Calculated properties

| Formula | Method | Remark | Standard deviation over samples of the long-range migration barrier from the deepest site, charge +1 [eV] |
|---|---|---|---|
| interstitial hydrogen in amorphous indium gallium oxide (In:Ga = 2:1) | HSE06 (relaxed in HSE06) | a learned potential made the glass; the activation energy is too high, to judge by measurements | 0.11 |